Calculated properties

We ran r2SCAN on intermetallic MgLaCu2 (space group No. 225) (+2.4% (111) biaxial strain) and found that its atomic volume is 21 Å³/atom. When the strontium rhodium phosphide SrRh2P2 (space group No. 154) is calculated with PBEsol, the atomic volume is 18 Å³/atom. When Ti2CGe MAX phase (space group No. 194) (+1% (10-10) biaxial strain) is calculated with MACE-MPA-0 (machine-learned potential), the atomic volume is 14 Å³/atom. We ran r2SCAN+rVV10 on the calcium zinc oxide CaZnO2 (space group No. 115) and found that its atomic volume is 13 Å³/atom.